Simulation summary

## amorphous Al2O3 surface with an OH density of 7.2 nm⁻², reaction O-[C3H9Si]* + Ru(EtCp)2 → O-Ru(EtCp)* + [C3H9Si]EtCp (Ru(EtCp)2 = bis(ethylcyclopentadienyl)ruthenium) at a full inhibitor layer of (dimethylamino)trimethylsilane (bound by SiMe3(NMe2) + H* → SiC3H9* + C2H7N; 2.7 per nm²), 1.11 nm² supercell, gas pressure 10 Pa
transition-state theory on rev-vdW-DF2//r2SCAN+rVV10 results
remark: not checked against measurements; a higher saddle may lie on the way; from a constrained structure, not a true saddle; one patch of a glass that a learned potential made; the slab has a lower form; with estimated vibrations
log10 of the forward rate constant from the adsorbed state (s⁻¹) at 250 °C: -29.0

## amorphous HfO2 surface with an OH density of 6.7 nm⁻², reaction O-H* + HfCpCl3 → O-HfCl3* + CpH (HfCpCl3 = trichloro(cyclopentadienyl)hafnium) at a full inhibitor layer of (dimethylamino)trimethylsilane (bound by SiMe3(NMe2) + H* → SiC3H9* + C2H7N; 2.5 per nm²), less one molecule per cell,, 1.19 nm² supercell, gas pressure 10 Pa
transition-state theory on ωB97M-V//r2SCAN+rVV10 results
remark: not checked against measurements; one patch of a glass that a learned potential made; with estimated vibrations
log10 of the forward rate constant from the adsorbed state (s⁻¹) at 250 °C: -1.5

## amorphous Si3N4 with 4.3 NH2 and 4.3 NH per nm², reaction [C2H3O2]* + Hf(OiPr)4 → OiPr* + [C2H3O2]Hf(OiPr)3 (Hf(OiPr)4 = tetraisopropoxohafnium) at a full inhibitor layer of acetic acid (bound by AcOH + NH2* → C2H3O2* + NH3; 4.3 per nm²), 1.16 nm² cell, gas at 10 Pa
transition-state theory on optB88-vdW//r2SCAN+rVV10 results
remark: not checked against measurements; crowded by its periodic images; its edge-sharing tetrahedra may be unusually reactive; one patch of a glass that a learned potential made; the slab has a lower form; with estimated vibrations
log10 of the forward rate constant from the adsorbed state (s⁻¹) at 250 °C: -11.8

## methylated amorphous SiO2 (a model of SiOCH), with 2.8 Si-CH3 and 1.4 OH per nm², reaction O-H* + SiH2(NEt2)2 → O-SiH(NEt2)2* + H2 (SiH2(NEt2)2 = bis(diethylamino)silane), 1.45 nm² cell, gas at 10 Pa
transition-state theory on ωB97M-V//r2SCAN+rVV10 results
remark: r2SCAN+rVV10 missed its lab check on sticking probabilities; one patch of a glass that a learned potential made; the slab may have a lower form; with estimated vibrations
log10 of the forward rate constant from the adsorbed state (s⁻¹) at 250 °C: -3.1